First-principles data

CO adsorbed on Ru/Si-terminated CsCl-type RuSi(110) precovered with 8.2 SiCl per nm², 0.97 nm² cell | rev-vdW-DF2 (remark: the layer rearranges into a lower form than its reference; the search may have missed a lower arrangement of the layer; the layer is metastable) | net Bader charge on the adsorbate -0.22 e | work function change on adsorption -0.02 eV | highest harmonic wavenumber of the adsorbate 1964 cm-1
Ru(acac)3 adsorbed on Ru(10-15) precovered with 5.9 O per nm², 1.69 nm² cell, acac: acetylacetonate | rev-vdW-DF2 (remark: the layer rearranges into a higher form than its reference, and a lower one may exist; the search may have missed a lower arrangement of the layer) | net Bader charge on the adsorbate -0.56 e | work function change on adsorption -1.77 eV | highest harmonic wavenumber of the adsorbate 3104 cm-1
CH3CH(CH3)OH adsorbed on Mo(110) precovered with 2.3 (Cp) per nm², 1.75 nm² cell | rev-vdW-DF2 | net Bader charge on the adsorbate -0.06 e | work function change on adsorption -0.26 eV | highest harmonic wavenumber of the adsorbate 3155 cm-1
GaMe3 adsorbed on fluorinated anatase TiO2(001), with 4.7 terminal F per nm², intact molecule, surface coverage 0.78 nm^-2 | r²SCAN+rVV10 (remark: the real surface's reconstruction is left out) | net Bader charge on the adsorbate 0.12 e | vacuum level shift on adsorption -0.51 eV